First-principles data

When CsSr3Nb8O16 (Pm) is calculated with r²SCAN, the bulk modulus is 143 GPa.
When TbPtGe (Pnma, #62) is calculated with r²SCAN, the bulk modulus is 132 GPa.
We ran r²SCAN on CuScNb7TcO21 (P1, #1) and found that its bulk modulus is 204 GPa.
When Mn2Ti3SnO12 (P-42_1m, #113) is calculated with r2SCAN+U, the bulk modulus is 230 GPa.
When K2Sn2O3 (R32, #155) is calculated with r2SCAN+rVV10, the bulk modulus is 36 GPa.
When Ag2ZnSiSe4 (Pc) is calculated with r2SCAN+rVV10, the bulk modulus is 59 GPa.
When Co2HfGa (Fm-3m) is calculated with r²SCAN, the bulk modulus is 164 GPa.
When PbO2 (P-3m1) is calculated with r²SCAN, the bulk modulus is 48 GPa. When PbO2 (III) is measured, the bulk modulus is 223 GPa.